DFT results

r2SCAN+rVV10//rev-vdW-DF2 run on SiH₃Cl* scission to SiH₂Cl* + H* on Si-terminated IrSi (011) (axis convention b < a < c) precovered by 8.9 Cl nm⁻², cell cross-section 1.57 nm^2 (remark: the same calculation in rev-vdW-DF2 missed its lab check on clean surfaces' barriers; the layer rearranges into a higher form than its reference, and a lower one may exist; the saddle has no imaginary mode on a rigid slab; DFT didn't follow the whole path) finished: reverse activation barrier from the separately adsorbed products = 1.96 eV
r2SCAN meta-GGA run on diamond-cubic Ge, N(Ge)-Oᵢ associate, at the measured lattice, charge +1, Cs symmetry, atom: the defect's N, with 4 Ge as neighbours finished: on-site force constant (stiffest axis, with all other atoms held) = 13.2 eV/Å², on-site force constant (middle axis, with all other atoms held) = 7.73 eV/Å², on-site force constant (softest axis, with all other atoms held) = 6.23 eV/Å²
r2SCAN+rVV10 run on adsorbate-free β-Si₃N₄(10-10), C atom (in C5H7O2; bonded to H and 2 C) of reacted acetylacetone (enol) (split into C5H7O2 (on Si) and H (on N)), adsorbate coverage of 0.76 per nm² (remark: other products may be lower) finished: bond length C-H = 1.08 Å, shortest bond length C-C = 1.39 Å, longest bond length C-C = 1.40 Å, height above the adsorbate-free surface's top heavy atom = 3.1 Å
PBE0-D3(BJ)/SMD//B3LYP-D4 run on the aqueous cleavage of the Si-Si bond of Si(OH)3-SiH2SiH3 (a cluster model of silicon) by F⁻, 3 further explicit waters, etchant at 1 mol/L, associative path (remark: this method missed its lab check) finished: Gibbs energy barrier at 25 °C (largest rise from the reactants or any minimum reached first) = 43.9 kJ/mol, log10 of the Eyring rate per bond in s⁻¹ (25 °C, 1 mol/L of etchant) = 5.1
r2SCAN+rVV10 run on BaTiO₃-based perovskite alloy with 1 La on the Ba sublattice and 1 Ga on the Ti sublattice per 8 formula units, single SQS cell, stress σ = 0, SG R3m, pseudocubic setting with a ≤ b ≤ c (remark: this method missed its lab check; the cell is polar, so this may be a frozen ferroelectric's response) finished: soft-mode frequency along a = 84 cm-1, soft-mode frequency along b = 84 cm-1, soft-mode frequency along c = 84 cm-1, soft-mode share of the ionic permittivity along a = 0.12, soft-mode share of the ionic permittivity along b = 0.12, soft-mode share of the ionic permittivity along c = 0.12
r2SCAN meta-GGA run on monoclinic HfO₂ (P2₁/c), Ba(Hf)-F(O) associate, defect charge -3, O site with CN = 3, host d(O–Hf) = 2.04–2.14 Å (remark: such values missed their lab check, which had only other elements; the frozen core may make Hf's shifts 10 to 20% too large) finished: initial-state Hf 4f binding-energy shift from the perfect crystal (one atom 2.4 Å from the defect's centre, the lower in value of 2 sorts there) = -0.81 eV, initial-state Hf 4f binding-energy shift from the perfect crystal (one atom 2.4 Å from the defect's centre, the higher in value of 2 sorts there) = -0.52 eV, initial-state Hf 4f binding-energy shift from the perfect crystal (one atom 3.4 Å from the defect's centre) = -0.46 eV, initial-state Hf 4f binding-energy shift from the perfect crystal (one atom 3.9 Å from the defect's centre) = -0.81 eV
DD-PBE0 run on H_O (one H in an O vacancy) in amorphous In₂O₃, modelled in 150-atom cells, site-averaged, Fermi level at the conduction band minimum (n-type limit), ½O₂ and ½H₂ references (remark: a learned potential made the glass; not checked against measurements; some of its traps are shallow in r2SCAN, and may ionise in a larger cell) finished: formation energy (charge -1) = 4.77 eV
rev-vdW-DF2 run on cyclo[CCHCH₂CH₂CHCHCHCH]* → cyclo[CCHCH₂CHCHCHCHCH]* + H* on Al/Cu-terminated θ-CuAl₂(101) (remark: this method missed its lab check; the barrier may be too low, as DFT didn't follow the whole path) finished: activation barrier from the adsorbed reactant = 1.31 eV
HSE06 hybrid DFT run on diamond cubic Si (Fd-3m), Bi(Si)-Te(Si) associate, spin state with total moment 0 μB for defect charge +3 and 1 μB for defect charge +2 (remark: one charge is never the lowest (negative U); the pair isn't bound at some charges; such values missed their lab check) finished: emission width at 0 K (electron capture at charge +3) = 0.06 eV
r2SCAN meta-GGA run on cubic GaSb, S(Sb) defect, charge +1, Td symmetry, atom: the defect's S, with 4 Ga as neighbours finished: single-atom (Einstein) wavenumber (stiffest axis, with all other atoms held) = 202 cm-1, single-atom (Einstein) wavenumber (middle axis, with all other atoms held) = 201 cm-1, single-atom (Einstein) wavenumber (softest axis, with all other atoms held) = 200 cm-1
RPBE//rev-vdW-DF2 run on the reaction Sc(acac)3(g) + SiH4(g) → ScSi(s) + 9/4 CH3C(O)CHCCH2(g) + 15/4 CO(g) + 23/4 H2(g), acac: acetylacetonate (remark: this method missed its lab check, putting depositions too far uphill) finished: electronic reaction energy = 12.99 eV, reaction free energy with each gas at 1 bar (200 °C) = 4.78 eV, reaction free energy with each gas at 1 bar (300 °C) = 3.34 eV, reaction free energy with each gas at 1 bar (400 °C) = 1.90 eV
r2SCAN+rVV10 on rescaled rev-vdW-DF2 geometries run on hexagonal MoSi₂(10-11) surface (Si-terminated) containing one Mg-on-Mo point defect at a depth of 1.7 Å, Mg does not stay on-site when relaxed (remark: the same calculation in rev-vdW-DF2 missed its lab check on pure metals) finished: substitution energy (Mg taken from solid Mg, Mo returned to solid Mo) = 1.53 eV, segregation energy (from the like site 4.6 Å deep, negative if this site is favored) = -1.30 eV
RPBE on rescaled rev-vdW-DF2 geometries run on Zr in place of one Ru atom in the top plane of the stepped Ru(10-15) surface (remark: the same calculation in rev-vdW-DF2 missed its lab check on pure metals) finished: substitution energy (Zr taken from solid Zr, Ru returned to solid Ru) = -1.70 eV, segregation energy (from the like site 3.9 Å deep, negative if this site is favored) = -1.10 eV
r2SCAN with a full core hole run on amorphous InGaZnO_x (In/Ga/Zn molar ratio 3/1/1), O atom (neighbours Zn at 2.07 Å (which has 4 O), In at 2.10 Å (5 O), In at 2.27 Å (4 O), In at 2.29 Å (6 O); 1.7 Å from the defect) at an O vacancy (charge +2; the missing O was bonded to 2 In and 2 Zn; nearest metals In at 2.0 Å, In at 2.2 Å, Zn at 2.6 Å, Zn at 2.9 Å and Zn at 3.1 Å), 1 eV broadening, energies calibrated against the measured ZnO peak (remark: not checked against measurements; a learned potential made the glass; includes a lasting rearrangement of the glass) finished: peak cross-section of the O K-edge absorption (1st of 4 peaks) = 1.00 Mb, peak cross-section of the O K-edge absorption (2nd of 4 peaks) = 0.68 Mb, peak cross-section of the O K-edge absorption (3rd of 4 peaks) = 0.57 Mb, peak cross-section of the O K-edge absorption (4th of 4 peaks) = 0.46 Mb
PBEsol on r2SCAN geometries run on Zr (P6₃/mmc), Li(Zr) defect (remark: not checked against measurements) finished: solution energy (against bulk Li) = 0.68 eV
RPBE run on diffusion of the interstitial C along the coincidence interface of C54 TiSi2(001) with Ta-terminated WC-type TaN(0001), 7:19 commensurate surface cells, twist angle 4.2°, in-plane strains of -1.2% and -1.8% in TaN, axes chosen so that a < b < c (remark: the same calculation in r2SCAN missed its lab check; an idealized interface; not relaxed in its magnetic state) finished: migration barrier (along [110]) = 1.71 eV, migration barrier (in the plane, perpendicular to [110]) = 1.71 eV, migration barrier in the easiest direction minus the bulk's = 0.88 eV, migration barrier in the easiest direction minus the bulk's, plus the segregation energy = -1.26 eV
HSE06 on r2SCAN geometries run on Se-doped InSb (F-43m, 9.0×10²⁰ cm⁻³, 6.25% of Sb sites substituted), periodically arranged neutral impurities, cell dimensions from r2SCAN+rVV10 for the undoped crystal, no spin-orbit interaction (remark: not checked against measurements) finished: band velocity relative to the undoped band's (corrected for the array's band folding, at the Fermi surface) = 0.94, spectral weight kept by the unfolded band (at the Fermi surface) = 73 %, share of the band on Se (at the Fermi surface) = 5.0 %, share of the band on the replaced atom before doping (at the Fermi surface) = 3.0 %
LAK on r2SCAN geometries run on amorphous InGaZnO_x (In/Ga/Zn molar ratio 3/2/1), In atom (bonded to 5 O at 2.11 to 2.21 Å), melt-quench model no. 4, without defects (remark: such values missed their lab check, which had only other elements; a learned potential made the glass; the sign means little, as η is near 1) finished: quadrupole coupling C_Q of ¹¹⁵In = 122 MHz
r2SCAN+rVV10 run on α-cristobalite SiO₂(101) surface with 4.9 single silanol groups per nm², surface O atom (bonded to Si, and to Hf of the adsorbate; 0.4 Å below the adsorbate-free surface's top heavy atom) beside the adsorbed product of the step O-Hf(C5H5)(NMe2)2* + N2H4 → O-Hf(C5H5)(NMe2)(NHNH2)* + HNMe2 (earlier: HfCp(NMe2)3 binds at O-H and loses NMe2 as HNMe2), adsorbate coverage of 0.61 per nm² (remark: the product may have lower forms) finished: bond length O-Si = 1.60 Å, bond length O-Hf (to the adsorbate) = 1.97 Å
r2SCAN meta-GGA run on missing As atom with added O near the Al₂O₃-on-As-terminated-In₀.₅Ga₀.₅As(001) interface, 1.1 Å deep in In₀.₅Ga₀.₅As, interface 1, top As-terminated In₀.₅Ga₀.₅As(001)/Al₂O₃ interface (remark: one site in one model; shallow levels aren't counted) finished: stable charge across the gap of In0.5Ga0.5As = 1 e
TASK on r2SCAN+rVV10 geometries run on 2H-MoTe2 (P63/mmc) with V on 3.12% of the Mo sites (4.1×10²⁰ cm⁻³), bulk layered crystal, periodic array of neutral dopants, at the undoped r2SCAN+rVV10 lattice, no spin-orbit coupling (remark: not checked against measurements) finished: dopant scattering potential for holes (rms matrix element times cell volume, between states 0.89 Å⁻¹ apart and 0.13 eV from the band edge) = 68 eV Å³
GGA-PBEsol run on MgO(111) with a bridging OH density of 13.1 nm⁻², band of the antisymmetric C-H stretch of CH3 bonded to N (3 modes per cell) at the reacting site after the step O-H* + Hf(NMe2)4 → O-Hf(NMe2)3* + HNMe2, supercell cross-section 0.9 nm² (remark: not checked against measurements; the product may have lower forms) finished: infrared intensity (per cell, field normal to the surface) = 5.3 km/mol
optB88-vdW//rev-vdW-DF2 run on CH₃CH(CH₂)CH₃* → CH₃C(CH₂)CH₃* + H* on Al/Cu-terminated η2-CuAl(001) (axes b < c < a) (remark: the same calculation in rev-vdW-DF2 missed its lab check; the barrier may be too low, as DFT didn't follow the whole path) finished: activation barrier from the adsorbed reactant = 0.97 eV
r2SCAN+rVV10 run on bare Rh(111) surface, band of the antisymmetric deformation of CH3 bonded to N (the lower in wavenumber of 2 such; 2 modes per cell) at the reacting site before the step NMe2* + H* → HNMe2 (earlier: HNMe2 dissociates at a bond to H), supercell cross-section 1.0 nm² (remark: not checked against measurements) finished: infrared intensity (per cell, field normal to the surface) = 0.0 km/mol